First-principles data

Crystal, Symmetry, System, Theory, Remark, Formation energy [eV per atom]
monoclinic InZn₂Au₈, "C2/m, monoclinic", -, r2SCAN+SOC, doubtful: it includes the strain energy of another functional's geometry, -0.15
tetragonal CuMn₄Sc₅, "P4/mmm, tetragonal", -, SevenNet-0 (machine-learned potential), -, -0.03
Ge13C, I-4m2, -, BEEF-vdW, doubtful: it includes the strain energy of another functional's geometry, 0.21
hexagonal In₄AuPdLa₁₂, "P6̄2m, hexagonal", -, r²SCAN, -, -0.50
tetragonal VTiSi, "P4/nmm, tetragonal", -, mBEEF, -, -0.66
orthorhombic CoIr₂W, "Amm2, orthorhombic", -, GGA-PBEsol, -, -0.28
hexagonal SnInSb, "P6₃mc, hexagonal", -, r²SCAN, -, 0.00
orthorhombic Fe₆OF₁₁, "Amm2, orthorhombic", -, PBE+U, -, -2.51
trigonal Hg₂MgTe₃, "P3̄m1, trigonal", -, HSE, doubtful: it includes the strain energy of another functional's geometry, -0.31
orthorhombic In₂Cu₃Sb, "Amm2, orthorhombic", -, vdW-DF-C09, -, 0.19
Ba2Ca4TiO8, I4/mmm, -, MACE-MPA-0 (machine-learned potential), -, -2.87
tetragonal Al₄NiCo₅Nb₂, "I4/mmm, tetragonal", -, r²SCAN, -, -0.39
Ti3PtS8, R-3m, -, vdW-DF-C09, doubtful: it includes the strain energy of another functional's geometry, -1.36
thortveitite (scandium disilicate), "C2/m, monoclinic", -, SevenNet-l3i5 (machine-learned potential), -, -3.16
rhombohedral Pt₂PdSb₂, "R3̄m, rhombohedral", -, WC, doubtful: it includes the strain energy of another functional's geometry, -0.29
tetragonal ordered Sr₀.₈Ca₀.₂S, "I4/mmm, tetragonal", -, r²SCAN, -, -2.45
MgHg4S5, P3m1, P3m1 order with 10% unlike pairs, r²SCAN, doubtful: two programs disagree under PBEsol, -0.48
BaPdP, P63/mmc, -, MACE-MPA-0 (machine-learned potential), -, -0.94
rhombohedral PdLi₂Br₆, "R3̄, rhombohedral", -, PET-OMat-S+D3(BJ) (machine-learned potential), -, -1.11
As2STe2, R-3m, -, optB88-vdW, doubtful: it includes the strain energy of another functional's geometry, -0.07
orthorhombic LiLaSrSTe₂, "Cmcm, orthorhombic", -, GGA-PBEsol, -, -1.62
CsH3Cu2S2O10, C2/m, -, GGA-PBEsol, -, -1.28
monoclinic SnNbTi₂S₈, "P2/m, monoclinic", -, HSE06+D3(BJ), -, -1.20
rhombohedral ZnTi₂N, "R3̄m, rhombohedral", -, PET-MAD-S 1.6 (machine-learned potential), -, -1.20